According to r2SCAN+rVV10//rev-vdW-DF2, Ru(dmbd) adsorbed on Ru(10-11) (dmbd: 2,3-dimethylbutadiene) (remark: the same calculation in rev-vdW-DF2 missed its lab check) has a reaction energy of formation from solid ruthenium, gaseous CH$_{4}$ and gaseous H$_{2}$ of 4.44 eV.

According to DD-PBE0, O at an interstitial site in low-density amorphous InGaZnO$_{4}$, ρ = 4.75 g cm⁻³ (at a site where it rests at charge 0 as a peroxide ion, with O bonded to Ga at 1.94 Å, Zn at 2.21 Å, and O bonded to Ga at 2.05 Å, In at 2.21 Å, Fermi level at the conduction band minimum, against ½O2) (remark: a learned potential made the glass; not checked against measurements, and a related check on crystals missed; one site in one model) has a formation energy of the defect in the 0 charge state of 0.79 eV.